Simulation summary

crystal	space group	functional	calculated lowest direct bandgap [eV]
AsIO	P2_1, no. 4	HSE06	1.92